formula & space group & system & functional & remark & formation energy [eV/atom] \\
\hline
Cs4Sn3PbI12 & Im-3m & - & PET-MAD-S 1.6 (machine-learned potential) & - & -1.23 \\
MgP2TiS6 & C2 & 2D slab, number of layers: 1 & PET-OMat-S (machine-learned potential) & not the ground state; doubtful: it includes the strain energy of another functional's geometry & -0.70 \\
TaSiC2 & P3m1 & - & optB88-vdW & doubtful: it includes the strain energy of another functional's geometry & -0.09 \\
YCo2Ge2 & I4/mmm & - & PET-OMat-S (machine-learned potential) & - & -0.61 \\